First-principles data

At the r2SCAN + SOC level, Cs2I5STa (space group I4mm) shows a spin splitting of the valence band of 0.00 meV, a CB spin splitting of 0.00 meV and a conduction-band spin-splitting coefficient α of 0.06 eV Å.
According to r²SCAN, intermetallic Ca2GaAl3 (space group R-3m) has an unscreened free-electron (Drude) plasma energy of 6.08 eV, a minimum unscreened ħω_p over polarizations of 5.99 eV, a lowest-energy plasmon of 13.26 eV, a plasmonic quality factor −ε1/ε2 at 633 nm of 0.53, an absorptance averaged over the solar spectrum in the opaque limit of 33 % and a luminous transmittance of a 10 nm thick film of 31 %.
At the r²SCAN level, Sr4HfO6 (space group R-3c) shows an E above hull of 66 meV per atom, a cohesive energy of 6.00 eV per atom, a ρ of 6.02 g/cm^3 and a spin-orbit-corrected formation energy per atom of -3.216 eV per atom.
At the r²SCAN level, intermetallic Fe2NiPt5 (space group Pbam) shows a site-projected magnetic moment of Fe of 3.51 μ_B and a site-projected magnetic moment of Ni of 1.02 μ_B.
At the r2SCAN+rVV10 level, Nb2MoS6 (space group C2/m) shows a Vzz at the Mo nucleus of -10.7 ×10²¹ V/m², an EFG asymmetry (Mo) of 0.29, a modulus of the molybdenum nuclear quadrupole coupling e²Qq/h of 5.68 MHz, a highest Mo NQR frequency of 1.68 MHz, a Vzz at the Nb nucleus of -6.33 ×10²¹ V/m² and an EFG asymmetry (Nb) of 0.24.
According to r2SCAN+rVV10, HgMg3Po4 (space group P-43m) has an energy offset between the first and second valence bands of 0.00 eV.
According to HSE06, copper tungsten telluride (Cu2WTe4) (space group P-42m) has a calculated band gap of 0.8 eV.
At the HSE06 level, barium strontium hydride (BaSr4H10) (space group R-3m) shows a calculated minimum direct band gap of 3.33 eV and a calculated Eg^SOC of 1.78 eV.